Simulation summary

- freestanding anatase-phase (I41/amd) TiO₂ nanosheet with (100) faces and 8 cation layers, 2×1 cell, with 4 × (O replaced by NH) on each face per 72 Å² cell: r2SCAN+rVV10 (remark: not checked against measurements; sensitive to the arrangement of H; the k-mesh can miss a band edge) VBM depth below the mean vacuum level of the two faces 6.05 eV, electron affinity E_vac − EC (avg. of both sides) 3.98 eV, calculated band gap Eg (counting any surface states) 2.07 eV
- freestanding (111)-oriented ZrO₂ thin film 8 cation layers thick, cut from the ferroelectric orthorhombic Pca2_1 phase, polar axis c, with 4 H2O taken up on each face per 46 Å² cell: r2SCAN+rVV10 (remark: the same calculation in HSE06 missed its lab check; some molecules are loosely bound and turn easily; sensitive to the arrangement of H; the k-mesh can miss a band edge) depth of the bulk valence band maximum below the vacuum level of the positive polar face 4.62 eV, ionisation energy from the bulk band edge (polarisation's negative face) 8.84 eV
- Pbcn HfO₂ (110) slab in vacuum (3 cation layers), indexed on a 4.9 × 5.7 × 5.2 Å cell, bare: one-shot HSE06 on r2SCAN+rVV10 orbitals and geometries (remark: not checked against measurements; the k-mesh can miss a band edge) VBM depth below the mean vacuum level of the two faces 7.58 eV, electron affinity E_vac − EC (avg. of both sides) 1.56 eV, calculated band gap Eg (counting any surface states) 6.03 eV
- freestanding (110)-oriented monoclinic Hf₀.₅Zr₀.₅O₂ (P21/c) thin film with a thickness of 8 cation layers, Hf and Zr in alternate planes, with 1 × (O replaced by 2 F) on each face per 38 Å² cell: r2SCAN+rVV10 (remark: not checked against measurements; the k-mesh can miss a band edge) IP (surface with the higher vacuum level) 8.30 eV, surface ionization potential on the side where the vacuum level lies lower 8.26 eV, EEA on the high-vacuum-level side of the film 3.97 eV, electron affinity (EA) on the lower-vacuum-level side 3.93 eV, calculated band gap Eg (counting any surface states) 4.33 eV
- free-standing θ-Al₂O₃(001) slab (C2/m) with 6 cation layers, indexed on a 11.8 × 2.9 × 5.6 Å cell, 2×1 cell, with 1 × (O replaced by 2 Cl) on each face per 34 Å² cell: one-shot HSE06 on r2SCAN+rVV10 orbitals and geometries (remark: not checked against measurements; the k-mesh can miss a band edge) VBM depth below the mean vacuum level of the two faces 9.40 eV, electron affinity E_vac − EC (avg. of both sides) 3.23 eV, calculated band gap Eg (counting any surface states) 6.17 eV
- a free-standing (210) film of 16 cation layers cut from rock salt (Fm-3m) MgO, 2×1 cell, with 4 H2O taken up on each face per 39 Å² cell: one-shot HSE06 on r2SCAN+rVV10 orbitals and geometries (remark: this method missed its lab check; sensitive to the arrangement of H; the k-mesh can miss a band edge) depth of the bulk valence band maximum below the average of the two surface vacuum levels 4.91 eV
- a free-standing (110) film of 7 cation layers cut from zinc blende (F-43m) ZnO, indexed on a 4.5 × 4.5 × 4.5 Å cell, bare: HSE06 on r2SCAN+rVV10 geometries (remark: not checked against measurements; the k-mesh can miss a band edge) VBM depth below the mean vacuum level of the two faces 6.91 eV, electron affinity E_vac − EC (avg. of both sides) 4.22 eV, calculated band gap Eg (counting any surface states) 2.69 eV
- a free-standing (-111) film of 6 cation layers cut from monoclinic (P21/c) Hf0.5Zr0.5O2, Hf and Zr in alternate planes, bare, doped with 1 La for Hf and 1 interstitial H per 44 Å² cell, dopants in the middle layers: r2SCAN+rVV10 (remark: not checked against measurements; the k-mesh can miss a band edge) IP (surface with the higher vacuum level) 6.82 eV, surface ionization potential on the side where the vacuum level lies lower 6.16 eV, EEA on the high-vacuum-level side of the film 3.46 eV, electron affinity (EA) on the lower-vacuum-level side 2.80 eV, calculated band gap Eg (counting any surface states) 3.36 eV